DFT results

According to r2SCAN meta-GGA, the recoil ejection of Mg from the surface of pristine (100) facet of MgO (magnesium at a depth of 0.04 Å from the slab's highest atom, attached through 5 Mg–O bonds, recoiling perpendicularly outward, 0 K, 1.41 nm² cell) has a mean length of its Mg-O bonds to the surface (before the kick) of 2.10 Å, a pre-recoil Bader charge Q_B of the Mg that receives the kick of 1.67 e and an average QTAIM charge of the O atoms directly bonded to it before the impulse of -1.67 e.